* Y4FeZn3 (space group P4/mmm): DFT-HSE06 (remark: doubtful: the cell isn't fully relaxed) N(E) within ~0.2 eV of EF 0.594 states/eV per atom, degree of spin polarisation around EF -4.23 %, maximum local spin moment 2.858 μB
* NbZr2TiN2 (space group Amm2): DFT-PBEsol N(E) within ~0.2 eV of EF 0.459 states/eV per atom
* Pb2GeSiP4 (space group I-4), on the lattice of Hg2GeSiP4: DFT-r2SCAN N(E) within ~0.2 eV of EF 0.252 states/eV per atom
* TaPdHg2 (space group P4/mmm), in the ZrPdHg2 lattice: MS-PBEl N(E) within ~0.2 eV of EF 1.040 states/eV per atom
* Au (gold) (space group Fm-3m), +2.4% [110] uniaxial strain, lateral dimensions fixed: DFT (LDA) N(E) within ~0.2 eV of EF 0.286 states/eV per atom, average vF 13.37 10⁵ m/s
* Pd6AuAl2 (space group Fmmm): DFT-PBEsol N(E) within ~0.2 eV of EF 0.398 states/eV per atom, shear modulus (VRH average) 49.99 GPa, modulus of elasticity (Hill average) 137.5 GPa, Poisson's ratio (Voigt–Reuss–Hill average) 0.375, polycrystalline longitudinal sound velocity 4.721 km s⁻¹, transverse wave speed cT in a polycrystalline solid 2.108 km s⁻¹
* CaLaPd2As2 (space group P-3m1): DFT-PBEsol N(E) within ~0.2 eV of EF 0.315 states/eV per atom
* NbMo (space group Pm-3m), uniaxial strain ε = -2% along [110]: DFT-PBEsol N(E) within ~0.2 eV of EF 0.569 states/eV per atom, average vF 8.546 10⁵ m/s, energy difference ΔE with respect to the unstrained lattice 4.908 meV atom⁻¹, longitudinal stress in uniaxial tension (+) or compression (−) -4.547 GPa